Relaxed structures from a DFT study of interstitial Cu at the threading mixed (a+c) dislocation in ZnO (P63mc)

They can include metastable forms and reference structures, such as a clean host or a free molecule. Learned potentials proposed many of the starting structures, and made any amorphous part.

The defect in the dipole's cell (CuO336Zn336), relaxed in r2SCAN:
673
Lattice="19.4025 -19.5811 2.2742 19.1206 19.5811 -3.3933 0 0 10.4225" pbc="T T T"
O 21.908 9.299 -1.96
O 17.124 12.089 -1.99
O 23.565 12.127 -1.985
O 20.363 12.099 -1.919
O 15.667 14.972 -1.905
Zn 28.367 7.496 -1.76
O 18.929 14.909 -1.802
O 22.153 14.926 -1.808
Zn 13.829 10.24 -1.635
Zn 26.738 10.255 -1.608
O 17.656 17.726 -1.587
O 20.873 17.718 -1.593
Zn 26.896 4.746 -1.36
Zn 25.162 7.488 -1.424
Zn 17.036 10.189 -1.412
Zn 23.523 10.261 -1.385
Zn 15.489 13.043 -1.423
Zn 25.192 13.062 -1.399
Zn 18.697 7.404 -1.312
Zn 21.954 7.455 -1.282
Zn 20.289 10.222 -1.323
Zn 18.735 13.008 -1.281
Zn 21.973 13.04 -1.274
Zn 23.734 4.687 -1.153
Zn 20.512 4.659 -1.114
Zn 17.309 15.82 -1.138
Zn 20.546 15.826 -1.107
Zn 28.91 2.088 -1.036
Zn 35.736 0.895 -0.935
Zn 32.427 1.579 -0.874
Zn 22.545 1.902 -0.851
Zn 25.739 1.931 -0.922
Zn 19.28 18.62 -0.873
Zn 19.347 1.896 -0.837
Zn 30.646 -0.555 -0.693
O 32.922 4.773 -0.648
Zn 24.487 -0.881 -0.545
Zn 27.636 -0.814 -0.542
O 8.449 1.943 -0.52
O 11.649 1.886 -0.542
Zn 34.608 3.755 -0.401
O 7.217 4.708 -0.289
Zn 26.586 -3.659 -0.213
Zn 13.007 0.558 -0.232
O 10.547 4.623 -0.13
O 9.028 7.477 -0.084
O 31.789 -4.479 0.041
Zn 29.919 -3.586 -0.009
Zn 3.648 0.921 0.036
Zn 6.846 0.934 0.011
Zn 10.025 0.877 -0.007
O 29.863 4.811 0.037
Zn 28.393 -6.432 0.137
Zn 17.031 -3.75 0.141
O 10.697 10.315 0.065
Zn 5.585 3.735 0.246
O 12.305 7.379 0.17
O 28.261 7.553 0.205
Zn 8.831 3.713 0.304
O 13.953 4.396 0.345
Zn 7.363 6.541 0.434
O 13.874 10.288 0.355
O 26.663 10.305 0.36
Zn 12.121 3.568 0.508
Zn 31.574 4.124 0.495
O 15.472 7.346 0.485
O 25.118 7.494 0.543
Zn 31.63 -6.44 0.577
O 12.356 -4.724 0.645
O 26.854 4.723 0.604
Zn 10.592 6.463 0.603
Zn 29.933 6.674 0.639
O 17.062 10.221 0.574
O 23.485 10.289 0.588
O 15.514 13.097 0.56
O 25.126 13.12 0.573
Zn 15.585 -6.577 0.689
O 33.837 -1.714 0.703
O 18.719 7.398 0.673
O 21.947 7.448 0.693
O 20.284 10.242 0.656
O 18.729 13.052 0.7
O 21.938 13.085 0.703
O 10.752 -7.488 0.808
O 17.244 4.538 0.766
O 23.737 4.653 0.82
Zn 12.228 9.266 0.805
Zn 28.336 9.404 0.825
O 17.28 15.881 0.845
O 28.989 1.995 0.928
O 20.527 4.619 0.869
Zn 13.823 6.314 0.935
O 20.502 15.884 0.873
Zn 14.015 -9.352 0.952
Zn 14.057 -3.908 1.049
Zn 33.432 -3.652 0.96
O 35.756 0.997 1.041
O 32.571 1.343 1.049
Zn 13.82 12.168 1.006
O 19.368 1.824 1.147
O 22.576 1.847 1.13
O 25.785 1.868 1.057
Zn 26.773 6.613 1.089
Zn 15.411 9.243 1.08
Zn 25.126 9.36 1.132
O 19.232 18.686 1.105
O 7.599 -7.467 1.191
Zn 12.433 -6.586 1.227
O 9.302 -4.69 1.213
O 30.609 -0.544 1.234
O 16.159 1.708 1.168
Zn 28.49 3.866 1.168
Zn 17.078 6.458 1.25
Zn 17.086 12.087 1.229
Zn 15.575 3.615 1.346
Zn 23.578 6.545 1.318
Zn 18.666 9.285 1.255
Zn 21.914 9.325 1.275
Zn 20.346 12.099 1.312
Zn 23.571 12.134 1.254
Zn 15.588 14.93 1.292
Zn 10.826 -9.338 1.411
O 24.524 -0.948 1.431
O 27.681 -0.896 1.422
Zn 35.507 -0.928 1.447
Zn 20.347 6.518 1.369
Zn 18.893 14.88 1.423
Zn 22.13 14.907 1.425
O 6.208 -4.635 1.474
O 11.32 -1.951 1.511
O 14.908 -1.398 1.536
O 18.109 -1.029 1.543
O 21.327 -0.964 1.474
Zn 18.895 3.718 1.542
Zn 25.36 3.755 1.464
Zn 32.49 -0.645 1.611
Zn 22.154 3.736 1.564
O 34.526 3.865 1.551
Zn 17.641 17.662 1.645
Zn 20.851 17.679 1.636
Zn 9.258 -6.574 1.708
O 8.161 -1.823 1.655
O 12.962 0.584 1.723
Zn 10.953 -3.842 1.766
O 20.136 -3.763 1.847
O 23.353 -3.751 1.758
O 26.616 -3.74 1.775
O 4.961 -1.831 1.755
Zn 24.202 0.96 1.832
Zn 27.452 1.038 1.755
Zn 30.702 1.549 1.823
Zn 17.816 0.898 1.911
Zn 20.988 0.944 1.877
Zn 34.235 1.952 1.857
O 23.352 -14.88 1.963
O 21.91 -6.549 2.024
O 25.156 -6.534 1.991
O 29.955 -3.642 2.004
O 3.67 0.962 2.016
O 6.873 0.985 1.99
O 10.043 0.952 1.965
O 20.131 -14.893 2.051
O 21.9 -12.115 2.118
O 25.148 -12.093 2.082
O 23.574 -9.324 2.096
O 26.837 -9.296 2.138
O 28.433 -6.483 2.124
O 16.969 -3.888 2.102
Zn 7.831 -3.713 2.091
Zn 29.351 -1.728 2.116
Zn 14.847 0.621 2.09
O 20.345 -9.345 2.212
O 18.7 -6.596 2.225
Zn 4.642 -3.719 2.238
Zn 22.943 -1.854 2.182
Zn 26.129 -1.843 2.156
O 5.607 3.782 2.23
O 16.977 -14.841 2.271
O 18.694 -12.099 2.301
Zn 19.753 -1.864 2.255
Zn 13.036 -1.45 2.329
Zn 9.82 -0.972 2.341
O 31.383 3.698 2.306
O 8.872 3.78 2.293
Zn 19.841 -18.69 2.362
Zn 16.575 -1.98 2.361
Zn 6.585 -0.918 2.43
O 7.384 6.58 2.417
O 17.123 -9.333 2.493
O 31.682 -6.359 2.547
Zn 21.769 -4.647 2.51
Zn 24.985 -4.626 2.47
Zn 3.365 -0.934 2.486
O 12.203 3.671 2.511
Zn 21.768 -15.877 2.556
O 15.499 -12.076 2.643
Zn 28.267 -4.553 2.561
Zn 33.078 4.643 2.64
O 10.633 6.5 2.59
O 29.861 6.549 2.603
Zn 18.587 -15.907 2.691
Zn 23.539 -13.054 2.682
Zn 25.206 -10.231 2.731
Zn 23.545 -7.44 2.667
Zn 26.784 -7.402 2.708
O 15.497 -6.55 2.653
Zn 18.634 -4.696 2.7
Zn 11.727 1.738 2.676
Zn 2.075 1.855 2.746
Zn 5.28 1.886 2.708
Zn 8.487 1.875 2.712
Zn 20.33 -13.078 2.787
Zn 21.989 -10.265 2.775
Zn 28.437 -10.231 2.838
Zn 20.358 -7.472 2.792
O 12.271 9.274 2.8
O 28.268 9.333 2.79
O 13.929 -9.307 2.917
O 13.855 -3.667 2.907
O 33.421 -3.585 2.939
Zn 7.235 4.677 2.937
O 13.877 6.314 2.938
Zn 17.163 -13.045 3.049
Zn 18.789 -10.258 2.973
Zn 30.011 -7.373 2.951
O 13.862 12.179 3.001
O 12.325 -12.045 3.13
Zn 17.174 -7.469 3.094
Zn 31.597 -4.42 3.055
O 28.365 3.726 3.136
Zn 10.53 4.577 3.081
O 26.704 6.536 3.058
Zn 9.004 7.47 3.134
O 15.45 9.23 3.073
O 25.087 9.324 3.101
O 12.34 -6.504 3.195
Zn 15.509 -4.662 3.199
O 17.114 6.42 3.238
O 18.684 9.269 3.238
O 17.113 12.095 3.219
O 23.561 12.131 3.226
Zn 15.606 -10.239 3.328
Zn 30.044 4.729 3.298
O 20.344 6.475 3.348
O 23.54 6.492 3.292
O 21.904 9.302 3.25
Zn 10.652 10.316 3.283
O 20.356 12.104 3.292
O 15.6 14.977 3.287
O 10.741 -9.276 3.378
O 35.454 -0.863 3.42
O 15.64 3.536 3.351
O 25.285 3.678 3.436
Zn 12.239 7.362 3.378
O 18.902 14.913 3.409
O 22.142 14.93 3.402
Zn 14.012 -12.971 3.497
O 18.902 3.652 3.53
O 22.119 3.665 3.545
Zn 13.837 4.392 3.525
Zn 28.362 7.502 3.454
Zn 14.013 -7.462 3.562
O 32.41 -0.603 3.577
Zn 13.821 10.259 3.553
Zn 26.734 10.259 3.603
O 17.646 17.719 3.629
O 20.867 17.718 3.617
O 9.169 -6.501 3.676
O 10.809 -3.707 3.728
O 27.345 0.958 3.738
Zn 15.413 7.334 3.695
Zn 12.418 -10.201 3.782
O 24.126 0.875 3.813
O 30.619 1.384 3.785
O 34.217 2.08 3.831
Zn 26.879 4.757 3.847
Zn 25.154 7.494 3.786
Zn 17.03 10.194 3.792
Zn 23.519 10.265 3.825
Zn 15.476 13.054 3.776
Zn 25.189 13.064 3.811
Zn 12.519 -4.67 3.894
Zn 33.815 -1.869 3.917
O 17.771 0.825 3.887
O 20.936 0.864 3.855
Zn 18.694 7.407 3.897
Zn 21.949 7.458 3.927
Zn 20.284 10.225 3.886
Zn 18.725 13.011 3.927
Zn 21.968 13.042 3.936
O 14.766 0.566 4.048
Zn 17.205 4.591 3.975
Zn 17.257 15.814 4.045
Zn 10.848 -7.441 4.055
O 7.736 -3.632 4.062
O 26.072 -1.921 4.132
O 29.246 -1.827 4.101
Zn 20.506 4.66 4.096
Zn 23.723 4.691 4.054
Zn 20.527 15.825 4.096
O 4.577 -3.654 4.214
O 19.696 -1.942 4.232
O 22.885 -1.928 4.159
Zn 28.87 2.121 4.187
O 19.856 -18.638 4.343
O 16.575 -2.11 4.336
O 12.948 -1.321 4.29
O 9.727 -0.88 4.327
Zn 35.751 0.896 4.264
Zn 32.543 1.271 4.302
Zn 25.719 1.938 4.277
Zn 19.27 18.615 4.335
Zn 7.636 -7.447 4.438
O 6.509 -0.843 4.41
Zn 30.604 -0.514 4.422
Zn 16.141 1.845 4.378
Zn 19.342 1.897 4.373
Zn 22.536 1.902 4.358
O 21.774 -15.832 4.535
Zn 9.332 -4.716 4.462
O 21.699 -4.697 4.485
O 24.941 -4.672 4.452
O 3.306 -0.87 4.465
O 23.516 -7.453 4.644
O 28.246 -4.603 4.553
Zn 27.615 -0.802 4.587
O 32.923 4.77 4.586
O 18.568 -15.839 4.665
O 23.538 -13.019 4.66
O 21.96 -10.25 4.748
O 25.209 -10.214 4.712
O 26.797 -7.408 4.696
O 18.531 -4.763 4.667
Zn 6.2 -4.652 4.716
Zn 21.299 -0.893 4.7
Zn 24.481 -0.884 4.661
O 2.021 1.911 4.723
O 5.233 1.941 4.686
O 8.448 1.941 4.691
O 11.647 1.884 4.668
O 20.304 -13.041 4.761
O 28.471 -10.212 4.826
O 20.292 -7.49 4.761
Zn 11.24 -2.075 4.753
Zn 14.877 -1.313 4.767
Zn 18.091 -0.917 4.765
Zn 34.606 3.748 4.816
O 18.73 -10.253 4.941
O 30.079 -7.36 4.948
Zn 8.124 -1.874 4.887
O 7.216 4.707 4.922
O 17.101 -13.01 5.014
Zn 23.319 -3.685 4.985
Zn 26.552 -3.661 5.004
Zn 4.933 -1.867 4.987
Zn 13.006 0.558 4.98
Zn 18.288 -17.738 5.119
O 17.074 -7.512 5.06
O 31.656 -4.406 5.098
Zn 20.131 -3.683 5.08
Zn 29.813 -3.514 5.096
O 10.545 4.619 5.08
O 9.028 7.476 5.127
Zn 23.396 -14.911 5.197
Zn 25.133 -6.482 5.219
O 15.345 -4.774 5.154
Zn 3.649 0.918 5.247
Zn 6.846 0.933 5.223
Zn 10.024 0.876 5.204
Zn 20.203 -14.93 5.291
Zn 25.157 -12.094 5.314
O 15.514 -10.274 5.293
Zn 23.583 -9.297 5.331
Zn 21.914 -6.495 5.259
O 29.879 4.795 5.263
O 10.699 10.312 5.28
Zn 21.94 -12.118 5.357
Zn 26.819 -9.274 5.364
Zn 28.378 -6.415 5.357
Zn 17.029 -3.749 5.353
O 12.302 7.367 5.38
O 28.271 7.547 5.42
Zn 17.082 -14.897 5.522
O 13.897 -13.055 5.46
Zn 18.765 -12.113 5.546
Zn 20.384 -9.321 5.454
O 13.901 -7.517 5.526
Zn 18.736 -6.541 5.469
Zn 5.585 3.734 5.458
Zn 8.829 3.711 5.515
O 13.889 10.227 5.55
O 13.951 4.39 5.555
Zn 7.362 6.54 5.645
O 26.668 10.303 5.571
O 12.327 -10.263 5.746
Zn 17.19 -9.344 5.738
Zn 31.623 -6.327 5.678
Zn 12.12 3.565 5.719
Zn 31.573 4.021 5.673
O 15.476 7.324 5.692
O 26.846 4.732 5.814
Zn 10.588 6.458 5.814
Zn 29.946 6.662 5.847
O 25.118 7.497 5.754
O 17.071 10.194 5.78
O 23.488 10.289 5.799
O 15.549 13.047 5.771
O 25.131 13.12 5.785
Zn 15.585 -12.129 5.891
Zn 15.585 -6.578 5.9
O 12.352 -4.726 5.855
O 33.821 -1.766 5.913
O 18.721 7.388 5.882
O 21.945 7.45 5.903
O 20.288 10.239 5.865
O 18.744 13.047 5.912
O 21.946 13.085 5.913
O 10.751 -7.489 6.019
O 17.242 4.531 5.976
O 23.722 4.664 6.028
Zn 12.224 9.251 6.015
Zn 28.34 9.4 6.035
O 17.362 15.889 6.037
Zn 33.316 -3.684 6.13
O 20.521 4.618 6.079
Zn 13.821 6.306 6.146
O 20.534 15.89 6.078
Zn 14.015 -9.352 6.163
O 35.762 0.977 6.249
O 28.935 2.014 6.158
Zn 13.884 12.064 6.21
Zn 14.053 -3.916 6.259
O 32.589 1.284 6.291
O 22.553 1.852 6.339
O 25.729 1.901 6.258
Zn 26.774 6.622 6.301
Zn 15.428 9.21 6.295
Zn 25.128 9.363 6.345
O 19.238 18.693 6.315
Zn 12.429 -12.103 6.372
O 7.596 -7.463 6.402
Zn 12.432 -6.588 6.438
O 9.299 -4.689 6.424
O 30.516 -0.488 6.381
O 16.154 1.707 6.379
O 19.358 1.823 6.357
Zn 28.483 3.891 6.388
Zn 17.125 12.047 6.444
Zn 17.083 6.447 6.462
Zn 23.576 6.553 6.531
Zn 18.678 9.272 6.468
Zn 21.918 9.326 6.487
Zn 20.36 12.092 6.524
Zn 23.577 12.133 6.466
Zn 15.777 14.851 6.527
Zn 10.827 -9.338 6.622
O 24.471 -0.94 6.638
Zn 35.479 -0.946 6.636
O 27.504 -0.8 6.554
Zn 15.572 3.612 6.558
Zn 20.35 6.515 6.581
Zn 18.948 14.873 6.635
Zn 22.15 14.906 6.636
O 6.203 -4.633 6.686
O 11.318 -1.951 6.722
O 14.905 -1.394 6.747
O 21.305 -0.963 6.682
Zn 32.436 -0.666 6.716
Zn 25.343 3.781 6.68
O 18.1 -1.029 6.753
Zn 18.891 3.716 6.754
Zn 22.146 3.739 6.778
O 34.531 3.851 6.774
Zn 20.856 17.684 6.847
Zn 9.258 -6.573 6.919
O 8.159 -1.822 6.867
O 12.959 0.584 6.936
Zn 17.651 17.67 6.851
Zn 10.95 -3.842 6.977
O 23.337 -3.751 6.97
O 26.577 -3.719 6.997
O 29.687 -3.438 7.044
O 4.958 -1.83 6.966
Zn 24.173 0.966 7.045
Zn 27.379 1.11 6.978
Zn 30.674 1.518 6.956
O 18.225 -17.672 7.094
O 20.129 -3.765 7.059
Zn 17.808 0.897 7.123
Zn 20.973 0.943 7.09
Zn 34.245 1.937 7.056
O 23.353 -14.88 7.174
O 21.909 -6.552 7.235
O 25.156 -6.534 7.202
O 3.669 0.961 7.228
O 6.872 0.985 7.201
O 10.041 0.953 7.176
O 20.134 -14.892 7.263
O 21.901 -12.115 7.33
O 25.149 -12.091 7.294
O 23.575 -9.325 7.308
O 16.966 -3.888 7.313
Zn 7.827 -3.712 7.301
Zn 29.1 -1.505 7.3
Zn 14.843 0.621 7.302
O 20.345 -9.347 7.423
O 26.841 -9.29 7.35
O 18.699 -6.598 7.436
O 28.442 -6.446 7.352
Zn 4.634 -3.718 7.447
Zn 22.909 -1.859 7.397
Zn 26.055 -1.836 7.381
O 5.607 3.782 7.442
O 16.977 -14.839 7.487
O 18.694 -12.098 7.513
Zn 19.738 -1.867 7.468
Zn 13.034 -1.452 7.54
O 31.393 3.648 7.517
O 8.872 3.781 7.505
Zn 19.848 -18.696 7.574
Zn 16.567 -1.981 7.573
Zn 9.819 -0.971 7.552
Zn 6.582 -0.918 7.641
O 7.384 6.581 7.628
O 17.122 -9.335 7.705
O 31.749 -6.442 7.703
Zn 21.757 -4.652 7.724
Zn 24.963 -4.63 7.683
Zn 3.36 -0.936 7.696
O 12.203 3.672 7.723
Zn 21.769 -15.878 7.767
Zn 28.234 -4.522 7.803
Zn 33.068 4.65 7.82
O 10.633 6.501 7.802
O 29.867 6.537 7.813
Zn 18.588 -15.905 7.903
Zn 23.54 -13.054 7.893
O 15.495 -12.078 7.856
Zn 25.209 -10.228 7.942
Zn 23.546 -7.442 7.878
Zn 26.791 -7.394 7.913
O 15.497 -6.55 7.864
Zn 18.629 -4.699 7.912
Cu 31.153 -2.674 7.884
Zn 11.725 1.739 7.888
Zn 5.278 1.885 7.919
Zn 8.486 1.875 7.924
Zn 20.33 -13.078 7.999
Zn 21.989 -10.265 7.986
Zn 28.437 -10.232 8.049
Zn 20.357 -7.475 8.003
Zn 2.074 1.854 7.957
O 12.277 9.273 8.012
O 28.271 9.328 8.001
O 13.929 -9.306 8.128
Zn 30.027 -7.369 8.136
O 13.854 -3.667 8.116
O 33.642 -3.69 8.144
Zn 7.235 4.678 8.148
O 13.878 6.313 8.15
Zn 18.789 -10.258 8.184
O 13.883 12.159 8.207
Zn 17.161 -13.043 8.259
O 12.325 -12.043 8.337
Zn 17.173 -7.471 8.305
Zn 10.53 4.577 8.293
O 26.711 6.525 8.269
Zn 9.003 7.469 8.346
O 15.457 9.224 8.289
O 25.09 9.318 8.313
O 12.341 -6.504 8.406
Zn 15.507 -4.662 8.412
O 28.383 3.703 8.36
Zn 15.604 -10.241 8.539
Zn 30.06 4.716 8.497
O 17.117 6.417 8.451
O 23.546 6.488 8.505
O 18.689 9.266 8.451
Zn 10.652 10.309 8.49
O 10.743 -9.275 8.589
Zn 32.122 -4.801 8.59
O 32.172 -1.248 8.621
O 35.443 -0.858 8.622
O 15.641 3.536 8.564
O 20.348 6.473 8.561
Zn 12.24 7.36 8.591
Zn 14.004 -12.977 8.709
O 18.906 3.651 8.744
O 25.299 3.671 8.654
Zn 13.837 4.391 8.738
Zn 14.013 -7.462 8.774
O 22.127 3.666 8.759
O 9.172 -6.501 8.887
O 10.811 -3.707 8.94
O 30.66 1.272 8.947
Zn 15.415 7.327 8.911
Zn 12.419 -10.202 8.994
O 24.14 0.879 9.029
O 27.37 0.936 8.967
O 34.177 2.057 9.04
Zn 12.521 -4.67 9.106
Zn 33.891 -1.922 9.142
O 17.775 0.825 9.099
O 20.944 0.865 9.07
Zn 17.208 4.588 9.189
Zn 10.85 -7.441 9.266
O 7.742 -3.631 9.273
O 29.239 -1.832 9.328
O 14.768 0.567 9.261
O 4.59 -3.652 9.423
O 19.701 -1.942 9.446
O 22.895 -1.926 9.376
O 26.091 -1.909 9.36
O 16.577 -2.109 9.548
O 12.95 -1.321 9.502
O 9.73 -0.879 9.538
O 19.857 -18.643 9.555
Zn 7.64 -7.448 9.649
O 6.512 -0.842 9.621
Zn 16.144 1.845 9.591
O 21.774 -15.833 9.747
Zn 9.335 -4.717 9.673
O 21.709 -4.695 9.698
O 24.966 -4.665 9.667
O 3.311 -0.867 9.676
O 28.321 -4.587 9.799
O 18.57 -15.846 9.879
O 23.539 -13.019 9.871
O 25.211 -10.211 9.922
O 23.522 -7.449 9.855
O 26.805 -7.404 9.9
O 18.535 -4.762 9.879
Zn 6.208 -4.653 9.927
Zn 21.304 -0.893 9.915
O 2.017 1.913 9.935
O 5.232 1.942 9.898
O 20.304 -13.042 9.973
O 21.961 -10.249 9.96
O 28.469 -10.212 10.038
O 20.294 -7.489 9.972
Zn 11.242 -2.074 9.965
Zn 14.879 -1.312 9.979
Zn 18.093 -0.918 9.978
O 30.1 -7.366 10.137
Zn 8.126 -1.873 10.098
O 17.102 -13.011 10.225
O 18.73 -10.253 10.153
Zn 23.334 -3.687 10.197
Zn 4.937 -1.865 10.197
Zn 18.286 -17.747 10.328
O 17.075 -7.511 10.272
Zn 20.136 -3.684 10.292
Zn 23.396 -14.911 10.408
Zn 25.14 -6.48 10.433
O 15.345 -4.771 10.366
Zn 20.204 -14.932 10.501
Zn 25.157 -12.092 10.524
O 15.515 -10.272 10.504
Zn 23.584 -9.295 10.542
Zn 21.918 -6.495 10.471
Zn 21.94 -12.118 10.568
Zn 26.819 -9.27 10.576
Zn 17.085 -14.898 10.729
O 13.896 -13.049 10.673
Zn 20.384 -9.32 10.665
O 13.902 -7.517 10.738
Zn 18.738 -6.54 10.681
Zn 18.765 -12.113 10.757
Zn 17.19 -9.343 10.949
O 12.326 -10.264 10.958
Zn 15.586 -12.128 11.101
Zn 12.427 -12.101 11.586
O 18.206 -17.675 12.306
